When a slab model of the tetragonal HfO$_2$ (101) surface (P42/nmc, free-standing, 5 cation layers) (indexed on a 3.6 × 3.6 × 5.2 Å cell, with 1 H2O taken up on each face per 45 Å² cell) is calculated with PBEsol on r2SCAN+rVV10 geometries (remark: not checked against measurements), the energy relative to the bulk monoclinic (P21/c) phase and free H2O at 0 K is 308.8 meV per cation and the energy of the crystal that it was cut from relative to the bulk monoclinic (P21/c) phase is 134.8 meV per cation.
We ran r2SCAN+rVV10 on a substrate-free Hf$_{0.5}$Zr$_{0.5}$O$_2$ film 6 cation layers thick, cut parallel to the (001) plane of the monoclinic P21/c crystal (Hf and Zr in alternate planes, with 3 H2O taken up on each face per 27 Å² cell) (remark: not checked against measurements) and found that its energy relative to the bulk monoclinic (P21/c) phase and free H2O at 0 K is -141.4 meV per cation and its energy of the crystal that it was cut from relative to the bulk monoclinic (P21/c) phase is 0.4 meV per cation.
We ran one-shot HSE06 on r2SCAN+rVV10 orbitals and geometries on a slab model of the tetragonal ZrO$_2$ (112) surface (P42/nmc, free-standing, 8 cation layers) (indexed on a 3.6 × 3.6 × 5.2 Å cell, with 2 H2O taken up on each face per 37 Å² cell) (remark: not checked against measurements; it may have no barrier to the lower form; only metastable) and found that its energy relative to the bulk monoclinic (P21/c) phase and free H2O at 0 K is 123.9 meV per cation.